Calculated properties

Si(111), with one Cl on each top Si atom, etch step (*Si)SiCl3 → *SiCl + SiCl2(g) (SiCl2 leaving; once the site has reacted with 2 HCl), 1.15 nm² cell | HSE06-D3(BJ)//r2SCAN+rVV10 with a ωB97M-V cluster correction (remark: not checked against measurements; includes the strain of a crowded layer) | surface reaction energy before product desorption: -0.14 eV
amorphous InGaZnO4, O atom (bonded to 2 In and 1 Ga; to 3 In and 1 Ga without the defect; 2.49 Å from the defect) at an O vacancy (charge 0; the missing O was bonded to 3 In and 1 Ga; nearest metals In at 1.7 Å, In at 2.2 Å, Ga at 2.2 Å, In at 2.3 Å and Ga at 3.5 Å) | DFT-r2SCAN (remark: such values missed their lab check; a learned potential made the glass; it may ionize in a larger cell) | ¹⁷O NMR quadrupolar coupling parameter C_Q: 6.47 MHz | η (EFG): 0.25
the gas-phase reaction VO(OtBu)3 → VO(OtBu)2 + OtBu | a collision-limit estimate on r2SCAN-D4//PBE0-D3(BJ) (remark: not checked against measurements) | log10 of an upper bound on the high-pressure rate constant in s⁻¹ at 200 °C: -20.0 | log10 of an upper bound on the high-pressure rate constant in s⁻¹ at 300 °C: -12.6 | log10 of an upper bound on the high-pressure rate constant in s⁻¹ at 400 °C: -7.4
a-HfO2-coated MoS2 monolayer, Hf atom (bonded to 6 O at 1.98 to 2.28 Å; 2.7 Å from the defect's centre; 2.3 Å into the amorphous HfO2 from the interface) at interstitial H (charge +1; 0.2 Å into the amorphous HfO2 from the interface) in a stack | r2SCAN ΔSCF on HSE06+D3(BJ) geometries (remark: atoms' shifts narrowly missed their lab check; one small model of the interface; the frozen core made Hf's shifts 21% too large in test molecules) | Hf 4f chemical shift from the average binding energy in the bulk-like region of the amorphous HfO2 in the absence of the defect: 0.37 eV